Calculated properties

Task: estimate the rev-vdW-DF2//r2SCAN+rVV10 result for the reaction MoO2Cl* + H2 → (MoO2Cl·H2)* (with its H-H bond parted) on amorphous WO3 with 4.1 OH per nm² (a model of tungsten's native oxide), carrying the product of O-H* + MoO2Cl2 → O-MoO2Cl* + HCl (1.46 nm² cell) (remark: not checked against measurements; a spin crossing wasn't calculated; one patch of a glass that a learned potential made; the path was followed in a higher electronic state; the precursor's own reaction is doubtful).
Answer: E_a from the adsorbed state 1.68 eV and apparent barrier (transition state vs. separated reactants) 1.65 eV

Task: estimate the HSE06 at r2SCAN's lattice result for the C_{Si}-C_{Si} associate in beta-Si3N4 (charge -2, Cs symmetry, local vibrational mode: the 2nd highest of 3 found about its light atoms, in a phonon gap) (remark: its lab check passed, but had no case like this; further local modes may be missing).
Answer: ω_harm (84-site cell, 1 k-point) 785 cm⁻¹

Q: What does PBEsol on r2SCAN+rVV10 geometries give for an unsupported 5-cation-layer HfO2 (111) slab cleaved from the cubic Fm-3m phase (with 2 H2O taken up on each face per 44 Å² cell) (remark: the same calculation in r2SCAN+rVV10 missed its lab check; the film left that phase as it relaxed, and what it became depends on the search; the bare film was held to its symmetry)?
A: The adsorption energy per H2O relative to the bare film (negative if favorable) is -1.473 eV.

Task: estimate the RPBE//rev-vdW-DF2 result for BHF2 adsorbed on Mo(111) (remark: the same calculation in rev-vdW-DF2 missed its lab check on binding energies).
Answer: ΔG of adsorption at 200 °C and a pressure of 10 Pa, harmonic adsorbate model 0.61 eV, ΔG of adsorption at 300 °C and a pressure of 10 Pa, harmonic adsorbate model 0.86 eV and ΔG of adsorption at 400 °C and a pressure of 10 Pa, harmonic adsorbate model 1.11 eV

Q: What does rev-vdW-DF2 give for adsorbed SiH2OC(CH3)(CHC(CH3)(O)) on Co(0001) (remark: this method missed its lab check)?
A: The formation energy (gas-phase reference states: CH4, H2O, SiH4, H2) is 2.44 eV.

Task: estimate the r2SCAN on r2SCAN+rVV10 geometries result for an Al atom (bonded to 3 Cl, and to O of the surface) of intact adsorbed AlCl3 on a-InGaZnO4 with OH coverage of 6.9 nm⁻² (coverage 0.86 per nm²) (remark: one small patch, and a learned potential made the glass; the surface is metastable, as it has a lower form; a bond of the surface opens).
Answer: ground-state Bader charge of Al 2.41 e, Bader atomic charge q(Al) in the core-hole final state, hole charge counted 2.65 e and screening electrons gained by the adsorbate with the core hole (Bader count, which overstates charge transfer) 0.23

Q: What does ωB97M-V//ωB97X-D3(BJ) give for the gas-phase DI channel e⁻ + ReO3(NH2) → 2e⁻ + ReO2(NH2)⁺ + O (remark: not checked against measurements)?
A: The 0 K thermochemical threshold energy is 14.67 eV.

Q: What does r2SCAN+rVV10 give for the ligand transfer O* + NbF5 → O-NbF4* + F*, which hands F to a top Zn atom (originally bonded to 3 O) on adsorbate-free wurtzite ZnO(10-10) (1.34 nm² cell)?
A: The q_Bader(Zn, reacting atom) at the TS is 1.35 e, the q_Bader(O, reacting atom) at the TS is -1.18 e, the q_Bader(Nb, reacting atom) at the TS is 2.98 e and the q_Bader(F, reacting atom) at the TS is -0.75 e.